DFT results

r2SCAN+rVV10 with HSE06 band edges predicts that the orthorhombic Sr2Ta2O7 (010)/cubic ZnAl2O4 (110) heterojunction has a valence offset (film less substrate) of -0.920 eV and a conduction offset (film less substrate) of -2.60 eV.

r2SCAN+rVV10 with HSE06 band edges gives the cubic SnF3 (100)/cubic LiI (100) heterojunction a valence offset (film less substrate) of -1.96 eV and a conduction offset (film less substrate) of -2.95 eV.

r2SCAN+rVV10 with HSE06 band edges gives the cubic GaP (110)/cubic BaZrO3 (100) heterojunction a valence offset (film less substrate) of 2.06 eV and a conduction offset (film less substrate) of -0.411 eV.

r2SCAN+rVV10 with HSE06 band edges predicts that P-43m Cu3NbS4(110) on F-43m ZnTe(110) has a valence offset (film less substrate) of -0.938 eV and a conduction offset (film less substrate) of -0.393 eV.

r2SCAN+rVV10 with HSE06 band edges predicts that the hexagonal CuScO2 (11-20)/tetragonal SrHCl (001) heterojunction has a valence offset (film less substrate) of 1.66 eV and a conduction offset (film less substrate) of 0.267 eV.

r2SCAN+rVV10 with HSE06 band edges gives the monoclinic B4C (010)/monoclinic As2Te3 (100) heterojunction a valence offset (film less substrate) of -1.18 eV and a conduction offset (film less substrate) of 1.94 eV.

r2SCAN+rVV10 with HSE06 band edges gives the rhombohedral KNdS2 (10-14)/cubic SrO (100) heterojunction (remark: 4f levels left out) a valence offset (film less substrate) of 0.803 eV and a conduction offset (film less substrate) of -0.899 eV.

r2SCAN+rVV10 with HSE06 band edges gives the cubic BaSnO3 (110)/tetragonal CuGaTe2 (110) heterojunction a valence offset (film less substrate) of -2.78 eV and a conduction offset (film less substrate) of -1.39 eV.

r2SCAN+rVV10 with HSE06 band edges gives the tetragonal AgTaF6 (001)/cubic BN (100) heterojunction a valence offset (film less substrate) of -2.78 eV and a conduction offset (film less substrate) of -3.37 eV.

r2SCAN+rVV10 with HSE06 band edges gives the cubic BaZrO3 (100)/cubic UO3 (100) heterojunction a valence offset (film less substrate) of -0.939 eV and a conduction offset (film less substrate) of 1.40 eV.

r2SCAN+rVV10 with HSE06 band edges gives the rhombohedral KPrS2 (10-14)/hexagonal MoTe2 (0001) heterojunction (remark: 4f levels left out) a valence offset (film less substrate) of -0.377 eV and a conduction offset (film less substrate) of 1.49 eV.

r2SCAN+rVV10 with HSE06 band edges predicts that P-3m1 ZrSe2(0001) on Cmcm Ta3N5(001) has a valence offset (film less substrate) of -0.465 eV and a conduction offset (film less substrate) of -1.85 eV.

r2SCAN+rVV10 with HSE06 band edges gives the cubic InSb (110)/cubic OsSi (110) heterojunction a valence offset (film less substrate) of -0.600 eV and a conduction offset (film less substrate) of -1.31 eV.

r2SCAN+rVV10 with HSE06 band edges gives the cubic LiBr (100)/cubic AlP (100) heterojunction a valence offset (film less substrate) of -2.71 eV and a conduction offset (film less substrate) of 1.16 eV.

r2SCAN+rVV10 with HSE06 band edges predicts that the tetragonal Ba2ZrO4 (001)/orthorhombic Ca2Ge (100) heterojunction has a valence offset (film less substrate) of -3.89 eV and a conduction offset (film less substrate) of 0.0243 eV.

r2SCAN+rVV10 with HSE06 band edges predicts that the trigonal CaSb2O6 (11-20)/rhombohedral BaTiF6 (11-20) heterojunction has a valence offset (film less substrate) of 2.22 eV and a conduction offset (film less substrate) of 0.383 eV.

r2SCAN+rVV10 with HSE06 band edges gives Pnma Tl2BeF4(001) on Pnma Bi2S3(100) a valence offset (film less substrate) of -1.34 eV and a conduction offset (film less substrate) of 2.10 eV.

r2SCAN+rVV10 with HSE06 band edges predicts that the cubic ErNiSb (110)/hexagonal MoTe2 (0001) heterojunction (remark: 4f levels left out) has a valence offset (film less substrate) of 0.758 eV and a conduction offset (film less substrate) of -0.0529 eV.

r2SCAN+rVV10 with HSE06 band edges gives the orthorhombic Sc2S3 (001)/trigonal HfSe2 (0001) heterojunction a valence offset (film less substrate) of 0.160 eV and a conduction offset (film less substrate) of 1.09 eV.

r2SCAN+rVV10 with HSE06 band edges gives the monoclinic GdTaO4 (001)/tetragonal Si3Ge (112) [diamond structure (110)] heterojunction (remark: 4f levels left out) a valence offset (film less substrate) of -4.42 eV and a conduction offset (film less substrate) of 0.360 eV.

r2SCAN+rVV10 with HSE06 band edges predicts that the cubic NiO (100)/monoclinic Ga2O3 (100) heterojunction has a valence offset (film less substrate) of 1.66 eV and a conduction offset (film less substrate) of 2.12 eV.

r2SCAN+rVV10 with HSE06 band edges predicts that C2/m HgCdO2(100) on P63mc GaN(10-10) has a valence offset (film less substrate) of 0.491 eV and a conduction offset (film less substrate) of -0.858 eV.

r2SCAN+rVV10 with HSE06 band edges gives Pnma BeAl2O4(100) on Fm-3m LiI(100) a valence offset (film less substrate) of -1.89 eV and a conduction offset (film less substrate) of 1.56 eV.

r2SCAN+rVV10 with HSE06 band edges gives P63mc CdBr2(0001) [4H polytype] on I-42d CuGaSe2(101) a valence offset (film less substrate) of -2.30 eV and a conduction offset (film less substrate) of 0.222 eV.